{"formula": "low-density a-InGaZnO4 model with ρ = 4.75 g·cm⁻³", "case": "Zn atom (neighbours O at 1.85 and 1.96 Å; H at 1.55 Å; nearest metal In at 3.24 Å; 1.55 Å from the defect) at interstitial H (charge -1; as H on metal; nearest metals Zn at 1.6 Å, In at 2.5 Å, Zn at 2.7 Å, Zn at 3.0 Å and In at 3.1 Å)", "xc": "r2SCAN ΔSCF", "remark": "not checked against measurements; a learned potential made the glass; usually not the lowest form at this charge; includes a lasting rearrangement of the glass; without the cell's charged background, about 0.2 eV higher per unit of positive charge", "Zn 2p XPS binding energy shift vs. the mean over Zn atoms in the defect-free film [eV]": 0.69}